DFT results

MACE-MPA-0 (machine-learned potential) gives Ba2CuSi2O7 in P-421m a bulk modulus of 78 GPa. DFT-r2SCAN gives AgAuGa₄Pt₂ in Pm a bulk modulus of 117 GPa. HSE12 gives B1 magnesium telluride a bulk modulus of 51 GPa. DFT-PBEsol gives Cu₄RuY₅ in P4/mmm a bulk modulus of 85 GPa. DFT-r2SCAN predicts that Au₈NbTi in P4/m has a bulk modulus of 163 GPa. DFT-PBEsol predicts that PtTeY₂ in R3m has a bulk modulus of 74 GPa. DFT-PBEsol gives Fe2CoPt in I-4m2 a bulk modulus of 214 GPa. MACE-MPA-0 (machine-learned potential) predicts that Hf₃MnSc₃SeTe in P6̄ has a bulk modulus of 78 GPa.